First-principles data

- Zn interstitial near the amorphous Al2O3/amorphous InGa3Zn2O8 interface, 0.7 Å into the amorphous InGa3Zn2O8 from interface 2, bonded to 4 O at charge +2: TASK (remark: one site in one model; shallow levels aren't counted; includes a wider rearrangement of the stack) stable charge across the gap of amorphous InGa3Zn2O8 2 e